A Cl atom (bonded to Zr, and to Ti of the surface; one of 3 alike) of intact adsorbed ZrCl4 on bare, unpassivated (101) surface of the anatase polymorph of TiO2 (surface coverage 0.86 nm⁻²) was studied in HSE06 ΔSCF on r2SCAN+rVV10 geometries (remark: not checked against measurements), where its Cl 2p3/2 XPS chemical shift referenced to the Cl atom bonded to Zr in the free ZrCl4 molecule equals -2.16 eV.

Within RPBE ΔSCF on r2SCAN+rVV10 geometries, a Cl atom (in Cl4Nb; bonded to Nb, and to Ir of the surface; Cl-Nb 2.52 Å, Cl-surface Ir 2.42 Å; one of 2 alike) of reacted NbCl5 (split into Cl4Nb (on Ir and O) and Cl (on Ir)) on Ir(111), with a quarter layer of O in fcc hollows (2×2) (coverage 0.98 per nm²) (remark: not checked against measurements; other products may be lower) is found to have a ΔEB(Cl 2p3/2) + Φ(adsorbate-free surface), relative to the average over 5 Cl bonded to Nb in gaseous NbCl5 of -2.09 eV.

A Cl atom (in Cl5Si2; bonded to Si; Cl-Si 2.08 Å) of reacted Si2Cl6 (split into Cl5Si2 (on Ge) and Cl (on Ge)) on clean Ge(100)-p(2×2) surface with asymmetric dimers (surface coverage 0.78 nm⁻²) was studied in r2SCAN ΔSCF on r2SCAN+rVV10 geometries (remark: not checked against measurements; other products may be lower), where its Cl 2p3/2 XPS chemical shift referenced to the Cl atom bonded to Si in the free Si2Cl6 molecule equals -1.55 eV, its initial-state term of ΔEB(Cl 2p3/2) relative to Cl attached to Si in Si2Cl6 gas equals 0.27 eV and its final-state contribution to the Cl 2p3/2 core-level shift relative to Cl bonded to Si in gas-phase Si2Cl6 equals -1.82 eV.

Within PBEsol ΔSCF on r2SCAN+rVV10 geometries, a Cl atom (bonded to Ti, and to Ga of the surface; one of 2 alike) of intact adsorbed TiCl4 on clean GaAs(110) (surface coverage 0.74 nm⁻²) (remark: not checked against measurements) is found to have a Cl 2p3/2 XPS chemical shift referenced to the Cl atom bonded to Ti in the free TiCl4 molecule of -2.32 eV.

Within r2SCAN ΔSCF on r2SCAN+rVV10 geometries, a Cl atom (in Cl3Si; bonded to Si, and to Hf of the surface) of the adsorbed product of the step SiCl4 → SiCl3* + Cl* on bare m-HfO2(-111) surface (surface coverage 0.76 nm⁻²) (remark: not checked against measurements; the product may have lower forms) is found to have a Cl 2p3/2 XPS chemical shift referenced to the Cl atom bonded to Si in the free SiCl4 molecule of -1.09 eV, an initial-state term of ΔEB(Cl 2p3/2) relative to Cl attached to Si in SiCl4 gas of 0.20 eV and a final-state contribution to the Cl 2p3/2 core-level shift relative to Cl bonded to Si in gas-phase SiCl4 of -1.29 eV.

A Cl atom (bonded to Si; accepting 2 H bonds from O; Cl-Si 2.39 Å) of intact adsorbed SiH2Cl2 on hydroxylated MgO(111) substrate with 13.1 × 10¹⁴ bridging OH groups/cm² (surface coverage 1.09 nm⁻²) was studied in HSE06 ΔSCF on r2SCAN+rVV10 geometries (remark: not checked against measurements; at best metastable, as a reacted form is lower; a bond of the surface opens), where its Cl 2p3/2 XPS chemical shift referenced to the Cl atom bonded to Si in the free SiH2Cl2 molecule equals -5.48 eV.

Within HSE06 ΔSCF on r2SCAN+rVV10 geometries, a Cl atom (bonded to Zr, and to Ga of the surface; one of 4 alike) of intact adsorbed ZrCl4 on clean GaN(10-10) (surface coverage 1.01 nm⁻²) (remark: not checked against measurements) is found to have a Cl 2p3/2 XPS chemical shift referenced to the Cl atom bonded to Zr in the free ZrCl4 molecule of -1.92 eV.

A Cl atom (bonded to Al of the surface) of reacted BCl3 (split into BCl2 (on O) and Cl (on Al)) on hydroxylated α-Al2O3(0001), with 5.1 terminal OH and 5.1 bridging OH per nm² (coverage 0.73 per nm²) was studied in r2SCAN ΔSCF on r2SCAN+rVV10 geometries (remark: not checked against measurements; other products may be lower), where its Cl 2p3/2 XPS chemical shift referenced to the Cl atom bonded to B in the free BCl3 molecule equals -2.37 eV, its initial-state term of ΔEB(Cl 2p3/2) relative to Cl attached to B in BCl3 gas equals -1.39 eV and its final-state contribution to the Cl 2p3/2 core-level shift relative to Cl bonded to B in gas-phase BCl3 equals -0.98 eV.

A Cl atom (bonded to Ta) of intact adsorbed TaCl5 on clean RuAl(110) (surface coverage 1.00 nm⁻²) was studied in PBEsol ΔSCF on r2SCAN+rVV10 geometries (remark: not checked against measurements; at best metastable, as a reacted form is lower; a charge-transfer final state, so the main line may lie higher), where its ΔEB(Cl 2p3/2) + Φ(adsorbate-free surface), relative to the average over 5 Cl bonded to Ta in gaseous TaCl5 equals -3.42 eV.

Within PBEsol ΔSCF on r2SCAN+rVV10 geometries, a Cl atom (bonded to Al; one of 2 alike) of intact adsorbed AlMeCl2 on Ru(0001), with a full layer of H in fcc hollows (coverage 0.99 per nm²) (remark: not checked against measurements) is found to have a core-level Cl 2p3/2 binding-energy shift (relative to Cl bonded to Al in gaseous AlMeCl2, after adding the adsorbate-free surface's work function) of -2.86 eV.

A Cl atom (bonded to 3 W of the surface; one of 3 alike) of the adsorbed product of the step TiCl2* → TiCl* + Cl* (earlier: TiCl4 dissociates at its bond to Cl, then the fragment gives Cl to the face) on bare W(110) (coverage 0.88 per nm²) was studied in RPBE ΔSCF on r2SCAN+rVV10 geometries (remark: not checked against measurements; the product may have lower forms), where its Cl 2p3/2 binding energy shift relative to Cl bonded to Ti in gas-phase TiCl4 (work function of the adsorbate-free surface added) equals -1.61 eV.